With DFT (r2SCAN), we obtain for the (101) surface of Ti-Au compound TiAu4 (I4/m, no. 87) (d_slab = 10.1 Å) a ⟨d_NN⟩ of 2.736 Å, a film thickness measured between the outermost atomic centers of 9.461 Å and a shortest interatomic distance of 2.662 Å.